First-principles data

formula & symmetry & system & theory & remark & result \\
\hline
cubic B1 Pd6 Sc2 & Fm3̄m & - & HSE & doubtful: the average over energy may be far from the value at the Fermi level itself, and can even change the other way & density of electronic states g(E) within roughly 0.2 eV on either side of the Fermi level 0.620 states/eV per atom \\
tetragonal Cl5 S1 Tl2 V1 & I4mm & +3% biaxial strain parallel to (001), zero out-of-plane strain & r²SCAN & - & calculated band gap 0.93 eV \\
TaTiPtAl3 & P-3m1 & P-3m1 order with 25% unlike pairs & r²SCAN & - & density of electronic states g(E) within roughly 0.4 eV on either side of the Fermi level 0.626 states/eV per atom; ΔE relative to the P63mc configuration -11.37 meV/atom \\
tetragonal Bi1 Er1 Zr1 & P4/nmm & - & PET-OMat-S (machine-learned potential) & - & incompressibility 70 GPa \\